DFT results

harmonic transition-state theory on r2SCAN+rVV10//rev-vdW-DF2 predicts that the reaction Ru(CH2CHCHCH2)(PhEt)* → Ru(CH2CHCHCH)(PhEt)* + H* on Ru(0001) precovered with 7.5 H per nm² (1.59 nm² cell, PhEt: ethylbenzene) (remark: the same calculation in rev-vdW-DF2 missed its lab check on clean surfaces' barriers; the barrier may be far too high, as the path may not begin at the reactant's lowest pose; may be too fast, as any rise to the separated fragments isn't counted) has a log10 k$_{fwd}$ (s⁻¹) at 200 °C of 5.7, a log10 k$_{fwd}$ (s⁻¹) at 300 °C of 6.9, a log10 k$_{fwd}$ (s⁻¹) at 400 °C of 7.8 and a log10(s$_r$) at 300 °C, with s$_r$ the reactive sticking coefficient without blocking by the layer of 0.0.
harmonic transition-state theory on rev-vdW-DF2 gives the conversion of adsorbed CH$_3$CCCCH$_2$ and adsorbed oxygen into adsorbed CH$_3$CCCCH and adsorbed OH on Mo(110) (remark: this method missed its lab check on barriers) a log10 of the forward rate constant in site⁻¹ s⁻¹ at 200 °C and unit coverages of 1.3, a log10 of the forward rate constant in site⁻¹ s⁻¹ at 300 °C and unit coverages of 3.3, a log10 of the forward rate constant in site⁻¹ s⁻¹ at 400 °C and unit coverages of 4.8 and a log10 k$_b$ (s⁻¹ per site, unit coverages) at 300 °C of 6.9.